At the r²SCAN level, Lu16MgO24 (R3) (no spin) shows a mean atomic volume of 13.7 Å^3/atom.

According to r2SCAN+rVV10, monoclinic Sr2NbMoO6 (C2/m) has a mean atomic volume of 12.9 Å^3/atom.

At the HSE06 level, tetragonal CuBe2GaTe4 (I-4) shows a mean atomic volume of 24.8 Å^3/atom.

According to r²SCAN, monoclinic Ti32Ge8Si24B (Cm) (non-spin-polarized) has a mean atomic volume of 14.9 Å^3/atom.

At the r²SCAN level, HfMoNi6 (Pmm2) shows a mean atomic volume of 12.1 Å^3/atom.

According to r²SCAN, orthorhombic Hg2ZnO3 (Cmc21) has a mean atomic volume of 15.4 Å^3/atom.

At the r²SCAN level, triclinic GeMoO2 (P-1) shows a mean atomic volume of 12.7 Å^3/atom.

At the r²SCAN level, trigonal BaZrTeO6 (P312) shows a mean atomic volume of 16.2 Å^3/atom.

According to r²SCAN, rhombohedral CaSnF6 (R-3) has a mean atomic volume of 17.0 Å^3/atom.

According to r2SCAN0, monoclinic Ba24Sr11GaO36 (Pm) has a mean atomic volume of 19.7 Å^3/atom.

At the r2SCAN+rVV10 level, monoclinic GeNbTe6 (P21/m) (non-spin-polarized) shows a mean atomic volume of 29.2 Å^3/atom.

According to r2SCAN+rVV10, tetragonal MgHgTe2 (I-42d) has a mean atomic volume of 34.0 Å^3/atom.

At the r²SCAN level, LaYMn4Si4 (P4/mmm) shows a mean atomic volume of 17.7 Å^3/atom.

According to HSE06, tetragonal Ag2MgGeTe4 (I-42m) has a mean atomic volume of 32.1 Å^3/atom.

At the r²SCAN level, cubic Cu3AsSe4 (P-43m) shows a mean atomic volume of 21.4 Å^3/atom.

According to r2SCANh, Mg8Cd4Zn3BeS16 (I-4m2) has a mean atomic volume of 22.0 Å^3/atom.